{"compound": "KF", "space_group": "Fm-3m", "system": "(001) surface, 8.1 Å film", "method": "GGA-PBEsol", "surface formation energy [J m-2]": 0.19}
{"compound": "hafnium oxide (HfO2)", "space_group": "No. 61", "system": "(001) surface plane, film thickness 15.1 Å", "method": "MACE-MPA-0 (machine-learned potential)", "surface formation energy [J m-2]": 1.48}
{"compound": "Zr2CSe", "space_group": "No. 166", "system": "(11-20) surface plane, film thickness 5.2 Å", "method": "GGA-PBEsol", "surface formation energy [J m-2]": 2.02}
{"compound": "Fe", "space_group": "No. 225", "system": "(001) surface plane, film thickness 15.3 Å", "method": "GGA-PBE", "remark": "doubtful: it includes the strain energy of another functional's geometry", "surface formation energy [J m-2]": 3.40, "measured": "Fe (Im-3m): mean surface energy 1.95 J/m²"}
{"compound": "beryllium titanium boride (BeTiB)", "space_group": "No. 187", "system": "(11-20) surface plane, film thickness 4.9 Å", "method": "DFT-LDA", "remark": "doubtful: it includes the strain energy of another functional's geometry", "surface formation energy [J m-2]": 3.71}
{"compound": "BeZn3S3Se", "space_group": "No. 156", "system": "(11-20) surface plane, film thickness 7.5 Å", "method": "PET-OMat-S (machine-learned potential)", "surface formation energy [J m-2]": 0.24}
{"compound": "NiCuIn", "space_group": "P3m1", "system": "(11-20) surface, 10.6 Å film", "method": "GGA-PBE", "surface formation energy [J m-2]": 1.08}
{"compound": "α-NaS", "system": "(10-10) surface plane, film thickness 4.4 Å", "method": "GGA-PBEsol", "surface formation energy [J m-2]": 0.43}